First-principles data

formula & case & expt. & functional & T_N (fit to magnetic configurations) [K] \\
\hline
NiAs-type MnSe & transition: Néel & MnSe (Fm-3m): Néel temperature 160 K (lower of two listed transition temperatures) & r2SCAN fit to orders, Monte Carlo & 478 \\